Simulation summary

Calculations on Sb-121 Mossbauer data on Fr2LiSbAt6 (Fm-3m) with r2SCAN+rVV10 yield an isomer shift against InSb (Sb) of -7.63 mm/s and a quadrupole coupling (Sb) of 0.00 mm/s.
Calculations on the 121Sb Mössbauer spectrum of Ba2Cu2SbP (P-6m2) with r2SCAN+rVV10 yield an isomer shift against InSb (Sb) of 1.83 mm/s, a quadrupole coupling (Sb) of 1.76 mm/s, a field gradient Vzz (Sb) of -4.01 ×10²¹ V/m² and a field gradient's asymmetry (Sb) of 0.00.
With DFT (r2SCAN), we obtain for Sb-121 Mossbauer data on Pb3Ga3Ge2SbO14 (P321) an isomer shift against InSb (Sb) of 8.19 mm/s, a quadrupole coupling (Sb) of 1.64 mm/s, a field gradient Vzz (Sb) of -3.74 ×10²¹ V/m² and a field gradient's asymmetry (Sb) of 0.00.
With DFT (r2SCAN), we obtain for Sb-121 Mossbauer data on ScPd9Sb2 (P4/mmm) an isomer shift against InSb (Sb) of 0.57 mm/s, a quadrupole coupling (Sb) of -1.22 mm/s, a field gradient Vzz (Sb) of 2.79 ×10²¹ V/m² and a field gradient's asymmetry (Sb) of 0.00.